Ba$_2$Ni$_5$Si$_4$ in #12 by r2SCAN => elastic constant (C11) 151 GPa, elastic constant (C12) 15.6 GPa, elastic constant (C13) 53.9 GPa, elastic constant (C22) 170 GPa, elastic constant (C23) 48.2 GPa, elastic constant (C33) 108 GPa